Sc4InN5 in #87 (-1% biaxial strain parallel to (001)) was studied in GGA-PBEsol, where its strain energy equals 3.156 meV/atom and its ⟨σ∥⟩ (tension positive) equals -4.451 GPa.
Within GGA-PBE, CdZnSeTe in Pm (-1% biaxial strain in the (001) plane) is found to have a calculated Eg^dir of 0.567 eV.